Computed values

HfZr2S5Te in #1, P1-ordered, unlike-pair fraction 44%
functional: DFT (LDA)
remark: doubtful: it includes the strain energy of another functional's geometry
energy relative to the P1 ordering with 67% unlike pairs: 0.349 meV atom⁻¹

Zr3S2Te2Se2 in #1, P1-ordered, unlike-pair fraction 53%
functional: GAM
remark: doubtful: it includes the strain energy of another functional's geometry
energy relative to the P1 ordering with 67% unlike pairs: 0.413 meV atom⁻¹

In5As2P2Sb in #1, P1-ordered, unlike-pair fraction 44%
functional: MACE-MPA-0 (machine-learned potential)
energy relative to the P1 ordering with 67% unlike pairs: 2.988 meV atom⁻¹

MgIn2SeSTe2 in P1, P1 order with 50% unlike pairs
functional: DFT-PBEsol
energy relative to the P1 ordering with 67% unlike pairs: 14.98 meV atom⁻¹

Zn5Te2SSe2 in #1, P1-ordered, unlike-pair fraction 39%
functional: DFT-PBEsol
energy relative to the P1 ordering with 67% unlike pairs: 1.399 meV atom⁻¹

Ag2CdGeTe3S in #1, P1-ordered, unlike-pair fraction 50%
functional: TPSSh
remark: doubtful: it includes the strain energy of another functional's geometry
energy relative to the P1 ordering with 67% unlike pairs: 10.46 meV atom⁻¹

Ag2InGaSeTe3 in #1, P1-ordered, unlike-pair fraction 50%
functional: MACE-MPA-0 (machine-learned potential)
energy relative to the P1 ordering with 67% unlike pairs: 35.26 meV atom⁻¹

Ag2Al2S2TeSe in #1, P1-ordered, unlike-pair fraction 58%
functional: DFT-r2SCAN
energy relative to the P1 ordering with 67% unlike pairs: 74.36 meV atom⁻¹

AgCuGa2Te3Se in #1, P1-ordered, unlike-pair fraction 50%
functional: DFT-r2SCAN
energy relative to the P1 ordering with 67% unlike pairs: 43.42 meV atom⁻¹